- LiTi2N3 [C2/m]: r²SCAN magnetic moment 0.00 μB/atom
- Hg3SbO2F6 [R-3m]: r2SCAN+rVV10 magnetic moment 0.00 μB/atom
- YCu3Ga2 [Cmmm]: r²SCAN theoretical density 7.50 g/cm^3, E_hull (compound itself excluded from the hull) -8 meV per atom, cohesive energy (E_coh) 4.00 eV atom⁻¹, total density of states (TDOS) at EF 0.34 per eV per atom
- LiYbAs [Pnma]: r²SCAN theoretical density 7.10 g/cm^3, E_hull (compound itself excluded from the hull) 9 meV per atom, cohesive energy (E_coh) 3.36 eV atom⁻¹, total density of states (TDOS) at EF 0.19 per eV per atom
- Ca2C2AsN3 [C2]: optB86b-vdW volume per atom 19.6 Å3/atom
- HgGe3Te4 [Pm-3m]: r2SCAN+rVV10 computed band-gap energy 0.00 eV
- Na2Ti3O7 [P21/m]: r2SCAN+rVV10 theoretical density 3.50 g/cm^3, E_hull (compound itself excluded from the hull) 15 meV per atom, cohesive energy (E_coh) 6.14 eV atom⁻¹; vs expt.: density = 3.507 g/cm³
- As2Te3 [P21/c]: r²SCAN hole effective mass in the heaviest direction 4.87 m0, vertical energy spacing from the valence band edge to the next band below 0.26 eV, smallest splitting between the lowest and next conduction bands near the conduction band minimum 0.00 eV, closest approach in energy of the top valence band to the next lower band around the VBM 0.09 eV, magnitude of the exchange splitting of the conduction band edge 0.00 eV, energy separation between the VBM and the opposite-spin valence band edge 0.00 eV; vs expt.: hole mass = 0.5 m_e (monoclinic, density-of-states)
- TlVO3 [Pbcm]: r2SCAN+rVV10 computed band-gap energy 2.99 eV
- LiSi2As3 [Cc]: r2SCAN+D4 magnetic moment 0.00 μB/atom
- NaLi2H3 [Immm], carriers: holes: full matrix elements in PBEsol, on HSE06's bands μh from full matrix elements 64 cm²/Vs
- LuSiB3O8 [P21/c]: a learned potential, harmonic, on a structure that the potential relaxed and DFT didn't lowest Γ-point optical phonon frequency from a machine-learned potential (negative if imaginary) 84 1/cm, ω_max(Γ) (MLIP, no LO-TO splitting) 1229 1/cm, phonon ω_min over cell-doubling q (ML potential, < 0 if imaginary) 72 1/cm, wavenumber of the largest imaginary mode from a machine-learned force field (written as negative, 0 if absent) 0 1/cm, highest phonon frequency from a machine-learned interatomic potential 1304 1/cm, ⟨ωph⟩ (ML potential) 622 1/cm
- α-LiBO2: r2SCAN+rVV10 min ω_opt(Γ) 116 1/cm, highest zone-centre vibrational frequency including the LO shift 1609 1/cm
- Cu3Au-type PaIr3: GGA-PBEsol formation energy from the elements -0.82 eV atom⁻¹
- LaEu3Pd4 [Im-3m]: r²SCAN magnetic moment 2.64 μB/atom
- TlC2O2 [C2/m]: r2SCAN+rVV10 total (electronic + ionic) dielectric constant 14.0
- RbGa3 [I-4m2]: r2SCAN with independent particles and r2SCAN's gap independent-particle electronic dielectric constant 26.78, difference in optical absorption threshold between polarizations 0.09 eV
- HfMoTe [P4/nmm]: r2SCAN+rVV10 formation energy from the elements -0.42 eV atom⁻¹
- CsSbS2 [C2/c]: HSE06 with spin-orbit coupling computed band-gap energy 2.50 eV
- LiHCl2 [Pmn21]: HSE computed band-gap energy 7.51 eV
- NaAlF4 [P21/m]: r²SCAN theoretical density 3.14 g/cm^3, E_hull (compound itself excluded from the hull) 33 meV per atom, cohesive energy (E_coh) 4.94 eV atom⁻¹
- full-Heusler LuNi2Sn: PBEsol, Reuss's bound at 300 K bulk modulus in the Reuss approximation at room temperature calculated with the PBEsol functional 126.7 GPa
- KInTe2 [I4/mcm]: G0W0 with spin-orbit coupling computed band-gap energy 2.05 eV
- K6SrO4 [P-43m]: r2SCAN with independent particles and HSE06's gap, at 589 nm refractive-index anisotropy Δn at 589 nm (when below the direct energy gap) 0.000, n at 589 nm (for ħω < direct Eg) 1.71